First-principles data

ZrTi2Nb2N5 in #44 by DFT-PBE → formation energy from the elements -1.40 eV/atom
LuSi2NbO8 in I-4m2 by MACE-MPA-0 (machine-learned potential) → formation energy from the elements -3.06 eV/atom
SrCaHf2O6 in I-42m by DFT-r2SCAN → formation energy from the elements -3.72 eV/atom
rock-salt gallium arsenide by PET-OMat-S (machine-learned potential) → formation energy from the elements 0.00 eV/atom; vs experiment: GaAs (F-43m): formation enthalpy -17.7 kcal/mol (298 K)
Si3As4 in #176 by DFT-r2SCAN → formation energy from the elements 0.19 eV/atom
Ti2CS2 in I4/mmm by DFT (LDA) (remark: doubtful: it relaxed to a cell whose proportions differ from the given one's by over 8%) → formation energy from the elements -0.94 eV/atom
Y2BAlN4 in Pmm2 by PET-OMAD-S (machine-learned potential) → formation energy from the elements -0.93 eV/atom
TaWMo2P4 in #25 by MACE-MPA-0 (machine-learned potential) → formation energy from the elements -0.63 eV/atom